Simulation summary

ThNi2Al3 [P6/mmm] / DFT (r2SCAN) / density: 7.28 g/cm³ / energy above competing phases: -39 meV/atom / cohesive energy: 5.00 eV/atom / states at Fermi level: 0.41 per eV per atom
CsCaCeF6 [F-43m] / r2SCAN+U / density: 3.72 g/cm³ / energy above competing phases: 88 meV/atom
O1-CoO2 [P-3m1], without spin polarization / DFT (r2SCAN) / density: 5.33 g/cm³ / cohesive energy: 4.43 eV/atom / states at Fermi level: 0.978 per eV per atom
SnGe2N4 [Fd-3m] / DFT (r2SCAN) / density: 6.90 g/cm³ / cohesive energy: 4.28 eV/atom
NiMnP2O7 [C2] / r2SCAN+U / density: 3.97 g/cm³
Mn2CoRhP2 [P2_1/m] / DFT (PBE) / density: 7.53 g/cm³ / energy above competing phases: 33 meV/atom / cohesive energy: 4.86 eV/atom / states at Fermi level: 0.25 per eV per atom
CoNbO4 [C2/m] / r2SCAN+U / density: 5.08 g/cm³ / energy above competing phases: 48 meV/atom
Li3Mn2SnAs [Imma] / DFT (r2SCAN) / density: 4.30 g/cm³ / energy above competing phases: 59 meV/atom / cohesive energy: 2.92 eV/atom